RPBE//r2SCAN+rVV10 gives the etch step (*Ge)(*GeH)(*Si)Si(OH) + HF(g) → (*Ge)(*GeH)(*Si)SiF + H2O(g) (HF replacing OH) on dimer-reconstructed (100) face of Si0.5Ge0.5 with OH bound to each dimer's silicon atom and H to its germanium partner, alternating sides along the row (target Si bound before the step to O at 1.66 Å, another Si at 2.36 Å and two Ge neighbours at 2.40 and 2.47 Å, 1.66 Å bond severed, in-plane cell area 1.22 nm²) (remark: r2SCAN+rVV10 missed its lab check on barriers; one random arrangement of the alloy) a reaction barrier measured from the adsorbed initial state of 1.18 eV, a transition-state energy relative to the separated reactants of 0.83 eV and a reverse barrier from the adsorbed products of 1.23 eV.